Relaxed structures from a DFT study of HfCp2Me2 adsorbed on amorphous SiO2 with 4.1 F per nm²

They can include metastable forms and reference structures, such as a clean host or a free molecule. Learned potentials proposed many of the starting structures, and made any amorphous part.

A slab (C12F6H22HfO54Si29), relaxed in r2SCAN+rVV10 with the first 34 atoms held:
124
Lattice="12.0481 0 0 -0.1842 12.0409 0 0 0 31" pbc="T T F"
H 6.495 8.504 5
H 1.397 2.37 5.221
H 5.891 4.253 5.189
H 11.44 11.547 5.236
O 0.269 11.591 5.618
O 0.771 2.226 5.933
O 8.161 3.645 6.092
H 10.633 4.226 6.212
Si 6.606 3.958 6.436
Si 6.571 8.685 6.449
Si 0.771 0.764 6.654
O 7.192 10.182 6.744
H 2.94 4.14 6.884
Si 9.444 3.98 7.027
O 5.941 2.668 7.147
O 7.549 7.546 7.092
O 5.076 8.57 7.086
O 2.237 0.405 7.21
O 6.488 5.182 7.481
O 9.145 0.083 7.704
O 11.695 0.874 7.784
O 9.067 5.368 7.81
O 3.884 10.753 7.875
O 9.703 2.679 7.951
Si 7.654 6.183 7.968
Si 7.948 10.878 8
Si 3.326 0.06 8.346
Si 10.2 1.178 8.301
Si 4.285 9.267 8.312
O 8.806 9.659 8.647
O 2.967 8.441 8.835
O 6.863 11.426 9.101
O 5.329 9.28 9.562
O 2.308 11.819 9.685
Si 3.007 4.293 8.329
O 2.994 5.887 8.476
O 4.472 1.163 8.658
Si 5.358 2.516 8.662
O 4.379 3.747 8.987
O 1.796 3.577 9.133
O 7.303 6.458 9.517
Si 2.842 7.027 9.578
O 6.533 2.623 9.788
O 10.34 1.094 9.903
Si 9.184 9.476 10.221
O 1.393 6.825 10.282
O 11.729 3.277 10.546
O 10.666 10.01 10.497
O 4.124 7.035 10.585
Si 1.3 3.309 10.655
O 9.002 7.96 10.739
Si 7.1 11.49 10.709
O 9.042 3.177 10.767
Si 10.456 2.363 10.912
Si 4.966 8.398 10.922
Si 7.606 2.44 10.986
Si 7.657 7.08 10.955
Si 2.002 0.29 11.136
O 7.95 0.865 11.06
O 8.153 10.35 11.098
O 1.959 1.922 11.199
O 0.314 11.816 11.339
O 6.402 7.951 11.522
O 1.691 4.592 11.599
Si 1.158 6.125 11.731
O 5.848 11.341 11.729
Si 11.423 10.601 11.794
O 3.99 9.255 11.878
O 7.973 5.914 12.021
O 11.685 6.117 12.325
O 0.252 9.352 12.326
O 2.735 11.601 12.256
O 10.731 1.826 12.402
O 7.098 2.8 12.487
O 1.911 7.165 12.741
O 10.377 11.242 12.876
Si 3.349 10.276 12.965
Si 1.134 8.471 13.365
Si 5.901 11.354 13.373
Si 10.276 0.696 13.451
Si 8.52 5.666 13.504
F 9.185 4.236 13.574
O 8.757 1.042 13.848
Si 7.386 1.899 13.819
F 7.115 10.471 13.842
O 6.219 0.801 13.943
Si 11.27 6.504 13.863
O 9.674 6.718 13.917
O 2.268 9.487 13.891
O 4.54 10.735 13.942
H 2.837 4.622 13.977
H 0.734 2.943 14.143
C 2.843 3.625 14.388
O 0.034 7.815 14.374
C 1.738 2.748 14.487
F 7.346 5.74 14.53
F 11.15 0.852 14.752
F 11.652 5.293 14.795
C 3.959 2.995 14.977
C 2.185 1.561 15.127
F 7.323 2.846 15.064
H 4.933 3.439 15.114
H 1.577 0.699 15.352
C 3.555 1.719 15.43
H 4.178 1.002 15.941
H 1.904 6.109 15.958
H 11.268 3.03 16.236
H 3.625 5.802 16.189
C 2.631 5.61 16.609
Hf 2.282 3.4 16.829
C 11.875 3.116 17.123
H 11.901 5.306 17.51
H 0.373 0.997 17.555
H 2.579 6.111 17.582
H 4.968 3.262 17.68
C 0.442 2.042 17.817
C 0.148 4.311 17.803
C 4.027 2.993 18.174
H 4.123 1.949 18.49
C 1.138 2.581 18.923
C 0.963 3.981 18.908
H 3.948 3.591 19.088
H 1.726 2.025 19.636
H 1.409 4.682 19.597

A slab (C12F6H22HfO54Si29), relaxed in r2SCAN+rVV10 with the first 34 atoms held:
124
Lattice="12.0481 0 0 -0.1842 12.0409 0 0 0 31" pbc="T T F"
H 6.495 8.504 5
H 1.397 2.37 5.221
H 5.891 4.253 5.189
H 11.44 11.547 5.236
O 0.269 11.591 5.618
O 0.771 2.226 5.933
O 8.161 3.645 6.092
H 10.633 4.226 6.212
Si 6.606 3.958 6.436
Si 6.571 8.685 6.449
Si 0.771 0.764 6.654
O 7.192 10.182 6.744
H 2.94 4.14 6.884
Si 9.444 3.98 7.027
O 5.941 2.668 7.147
O 7.549 7.546 7.092
O 5.076 8.57 7.086
O 2.237 0.405 7.21
O 6.488 5.182 7.481
O 9.145 0.083 7.704
O 11.695 0.874 7.784
O 9.067 5.368 7.81
O 3.884 10.753 7.875
O 9.703 2.679 7.951
Si 7.654 6.183 7.968
Si 7.948 10.878 8
Si 3.326 0.06 8.346
Si 10.2 1.178 8.301
Si 4.285 9.267 8.312
O 8.806 9.659 8.647
O 2.967 8.441 8.835
O 6.863 11.426 9.101
O 5.329 9.28 9.562
O 2.308 11.819 9.685
Si 3.017 4.297 8.328
O 3.028 5.893 8.452
O 4.472 1.162 8.659
Si 5.36 2.514 8.659
O 4.383 3.744 8.991
O 1.807 3.596 9.15
O 7.31 6.457 9.518
Si 2.854 7.018 9.566
O 6.545 2.624 9.771
O 10.348 1.102 9.904
Si 9.187 9.483 10.222
O 1.403 6.769 10.255
O 10.666 10.025 10.502
O 11.745 3.277 10.56
O 4.129 7.031 10.58
Si 1.315 3.311 10.67
O 9.008 7.966 10.737
Si 7.104 11.496 10.707
O 9.05 3.184 10.765
Si 10.463 2.368 10.918
Si 4.969 8.395 10.921
Si 7.612 2.449 10.972
Si 7.666 7.084 10.955
Si 2.008 0.283 11.141
O 7.952 0.874 11.057
O 8.151 10.354 11.098
O 1.973 1.92 11.216
O 0.32 11.815 11.361
O 6.407 7.951 11.52
O 1.724 4.575 11.636
Si 1.184 6.118 11.728
O 5.849 11.352 11.723
Si 11.404 10.616 11.813
O 3.996 9.254 11.876
O 7.991 5.924 12.024
O 11.72 6.084 12.34
O 2.756 11.602 12.252
O 10.725 1.838 12.412
O 0.206 9.363 12.373
O 7.069 2.826 12.457
O 1.921 7.211 12.685
O 10.341 11.269 12.867
Si 3.36 10.271 12.969
Si 1.135 8.478 13.366
Si 5.9 11.377 13.365
Si 10.239 0.717 13.46
Si 8.545 5.669 13.504
F 9.177 4.224 13.569
O 8.714 1.08 13.828
Si 7.346 1.935 13.799
F 7.141 10.542 13.849
O 6.169 0.841 13.912
Si 11.309 6.47 13.88
O 9.715 6.699 13.921
O 2.27 9.494 13.887
O 4.561 10.721 13.938
H 3.74 1.983 13.968
H 4.82 4.304 14.192
H 2.19 4.827 14.174
H 1.163 2.613 14.447
O 0.081 7.774 14.392
F 7.379 5.766 14.535
F 11.07 0.851 14.782
F 11.677 5.256 14.814
C 3.181 1.74 14.859
F 7.246 2.89 15.034
C 4.265 4.799 14.975
C 2.879 5.101 14.956
C 1.824 2.075 15.11
C 3.668 1.035 15.982
H 4.672 0.666 16.115
C 4.796 5.282 16.192
C 2.559 5.766 16.16
C 1.48 1.567 16.384
H 5.82 5.188 16.514
H 1.578 6.094 16.466
Hf 3.193 3.394 16.727
C 2.619 0.935 16.923
H 0.521 1.668 16.864
C 3.744 5.87 16.924
H 5.868 2.704 17.489
H 2.69 0.486 17.901
H 3.821 6.291 17.914
C 4.943 2.913 18.038
H 0.712 4.067 17.998
C 1.716 3.813 18.357
H 4.736 2.037 18.66
H 5.158 3.754 18.707
H 1.606 2.938 19.007
H 2.051 4.651 18.978
